Compound  Symmetry  Theory  Result
ZrCrP  I4/mmm  r2SCAN  atomic volume 15 Å3/atom
AcSbS3  P21/m  HSE06  calculated Eg^dir 2.74 eV; calculated band gap including spin-orbit coupling 2.53 eV; calculated direct band gap with SOC 2.71 eV
NbWRhIr  I-4m2  r2SCAN  Fermi-level density of states 0.67 per eV per atom
ZrRh5Al4  P4/mmm  r2SCAN  ⟨q_Bader⟩(Zr) 1.49 e; ⟨q_Bader⟩(Rh) -1.95 e; ⟨q_Bader⟩(Al) 2.06 e
SrCoRuSi2  I-4m2  r2SCAN  principal component of the electric field gradient at the strontium site -6.88 ×10²¹ V/m²; electric field gradient asymmetry η at the strontium nucleus 0.00; magnitude of CQ(Sr) 50.8 MHz; highest Sr NQR frequency 8.46 MHz; principal component of the electric field gradient at the cobalt site -1.30 ×10²¹ V/m²; electric field gradient asymmetry η at the cobalt nucleus 0.00
AmSn(PO4)2  C2/m  r2SCAN  nearest-neighbour bond length d(P–O) 1.51 Å; nearest-neighbour bond length d(Sn–O) 2.01 Å; nearest-neighbour bond length d(Am–O) 2.60 Å
EuAlTaO5  C2/c  r2SCAN  formation energy -3.3 eV atom⁻¹
Sr6Sb3As  P21/c  r2SCAN+rVV10 shifted to the HSE06 gap  n(589 nm) at 4° from the a axis 3.50; index of refraction at 589 nm almost perpendicular to the ab-plane 3.71; refractive index along the b axis at 589 nm 3.89
La4CoSnBi  Cmcm  r2SCAN  partial DOS of La 5d states at EF per eV and La atom 0.56; partial DOS of La 4f states at EF per eV and La atom 0.078; partial DOS of Co 3d states at EF per eV and Co atom 0.24; partial DOS of Sn 5s states at EF per eV and Sn atom 0.006; partial DOS of Sn 5p states at EF per eV and Sn atom 0.13; partial DOS of Bi 6s states at EF per eV and Bi atom 0.005
Mg2Ga6Sn  Imm2  r2SCAN  interband ε2 at 3 eV 15; interband ε2 at 5 eV 3.3
MgInGa3  P21/c  r2SCAN  partial DOS of In 5s states at EF per eV and In atom 0.10; partial DOS of In 5p states at EF per eV and In atom 0.30; partial DOS of Ga 4s states at EF per eV and Ga atom 0.071; partial DOS of Ga 4p states at EF per eV and Ga atom 0.28
CoGa4  R-3m  r2SCAN  real part of the dielectric function at 633 nm -0.90; optical dielectric constant (imaginary part, 633 nm) 33
Pd2Ag2Bi  C2/m  r2SCAN  interband ε2 at 3 eV 10; interband ε2 at 5 eV 5.7
Ag6InO8Cl  Fm-3m  r2SCAN  interband ε2 at 3 eV 5.1; interband ε2 at 5 eV 3.2
Sr2MnS2F2  P-4m2  r2SCAN shifted to the HSE06 gap  absorption threshold for vertical transitions at α = 1 μm⁻¹ 4.00 eV; calculated offset of the absorption onset above the band gap 0.16 eV; absorption threshold for vertical transitions at α = 10 μm⁻¹ 4.10 eV; direct-transition absorption coefficient α(589 nm) 0.00 per μm; ideal solar cell efficiency for a 0.5 μm thick absorber with direct absorption only 0.0 %
Ba2Ca3Sb4  P21/c  r2SCAN+rVV10  B/G ratio 1.47; speed of longitudinal sound waves 3.78 km/s; transverse sound velocity 2.26 km/s; mean acoustic wave velocity 2.50 km/s; θD 230 K; minimum lattice thermal conductivity 0.44 W/m-K
Y8IrIn3  P63mc  r2SCAN  11 component of the elastic stiffness tensor in Voigt notation 106 GPa; 12 component of the elastic stiffness tensor in Voigt notation 46.8 GPa; 13 component of the elastic stiffness tensor in Voigt notation 37.3 GPa; 33 component of the elastic stiffness tensor in Voigt notation 70.5 GPa; 44 component of the elastic stiffness tensor in Voigt notation 40.6 GPa
Tl2AgNp3S8  Cm  r2SCAN+rVV10  b-axis hole effective mass 1.0 mₑ; out-of-plane hole effective mass (⊥ ab) 20 mₑ; a-axis hole effective mass 30 mₑ
ScHfRuAl  P4mm  r2SCAN  mean imaginary dielectric constant ε₂ due to interband transitions at wavelengths of 800 to 2500 nm 27
V6CrSn  Pm-3  r2SCAN  ⟨V_Bader⟩(V) 12.7 Å3; ⟨V_Bader⟩(Cr) 15.4 Å3; ⟨V_Bader⟩(Sn) 21.4 Å3
Lu(SeO3)F  P21/c  r2SCAN  calculated Eg^dir 4.99 eV
BaPt2Bi2  I4/mmm  r2SCAN+rVV10  Bi 6p orbital occupancy per atom 3.4; bismuth 6p band centre (filled states only, Fermi level at zero) -3.37 eV
Pd7As2Te  I4/mmm  r2SCAN  interband ε2 at 0.5 eV 100; interband ε2 at 0.75 eV 56; interband ε2 at 1 eV 50; interband ε2 at 1.25 eV 24; interband ε2 at 1.5 eV 19; interband ε2 at 2 eV 14
Cu2MnSn  Fm-3m  r2SCAN  R(450 nm) 55 %; R(550 nm) 56 %; R(633 nm) 59 %; R(650 nm) 58 %